[r2SCAN+U] CrSbPoO6 in P-31c: Sb quadrupolar coupling magnitude = 53.4 MHz, highest NQR transition frequency for Sb = 16.0 MHz, principal EFG component V_zz at the Po site = -12.5 ×10²¹ V/m², asymmetry parameter of the electric field gradient at Po = 0.01, principal EFG component V_zz at the O site = -9.38 ×10²¹ V/m², asymmetry parameter of the electric field gradient at O = 0.71
[r2SCAN] NbNi9Ga2 in P4/mmm: Ga quadrupolar coupling magnitude = 1.14 MHz, highest NQR transition frequency for Ga = 0.568 MHz
[r2SCAN] hexagonal HfRuP: Ru quadrupolar coupling magnitude = 50.9 MHz, highest NQR transition frequency for Ru = 14.4 MHz
[r2SCAN] Y2CoGa in P21/m: Ga quadrupolar coupling magnitude = 18.6 MHz, highest NQR transition frequency for Ga = 9.65 MHz
[r2SCAN] Ti2Ni2In in P4/mbm: Ni quadrupolar coupling magnitude = 12.9 MHz, highest NQR transition frequency for Ni = 7.26 MHz, principal EFG component V_zz at the In site = 11.6 ×10²¹ V/m², asymmetry parameter of the electric field gradient at In = 0.00, In quadrupolar coupling magnitude = 217 MHz, highest NQR transition frequency for In = 36.2 MHz
[r2SCAN] Pd3Zn2Al2 in R-3m: Al quadrupolar coupling magnitude = 9.62 MHz, highest NQR transition frequency for Al = 2.88 MHz
[r2SCAN+rVV10] BaCeCuSeS2 in Cmcm: Cu quadrupolar coupling magnitude = 12.0 MHz, highest NQR transition frequency for Cu = 6.28 MHz, principal EFG component V_zz at the Se site = -10.5 ×10²¹ V/m², asymmetry parameter of the electric field gradient at Se = 0.84, principal EFG component V_zz at the S site = 5.26 ×10²¹ V/m², asymmetry parameter of the electric field gradient at S = 0.01
[r2SCAN] Sr2MgZn3Ga4 in P-4m2: Mg quadrupolar coupling magnitude = 2.92 MHz, highest NQR transition frequency for Mg = 0.875 MHz